r²SCAN run on Na4SeSO8 (#22) finished: conduction-band effective mass = 0.64 m0
HSE06@PBE run on AlGaAsP (#8), uniaxial strain ε = -1.5% along [100] finished: calculated min. direct gap = 2.370 eV
PBE run on Ba2SbVO6 (P4/mmm), spins alternating (110) planes finished: magnetic moment = 0.00 μB/atom
MACE-MPA-0 (machine-learned potential) run on FeRuNi2 (Fm-3m) (remark: not the ground state) finished: single-crystal elastic constant C11 = 145.6 GPa, single-crystal elastic constant C12 = 221.9 GPa, single-crystal elastic constant C44 = 111.7 GPa